DFT results

NiFeMn (I4mm), +1.5% (001) biaxial strain by revTPSS (remark: doubtful) → density of states within about 0.2 eV of the Fermi level 1.098 states/eV per atom, mean Fermi velocity 2.775 10⁵ m/s, spin polarisation near the Fermi level 0.24 %, largest spin moment on one atom 1.721 μB
FeB-type thorium monosilicide by optB88-vdW → density of states within about 0.2 eV of the Fermi level 0.699 states/eV per atom
SnNiLaH2 (P6_3/mmc) by DFT (PBE) → density of states within about 0.2 eV of the Fermi level 0.380 states/eV per atom
ditantalum hydride (Ta2H) (C2/m) by DFT (PBE) → density of states within about 0.2 eV of the Fermi level 0.530 states/eV per atom, mean Fermi velocity 5.369 10⁵ m/s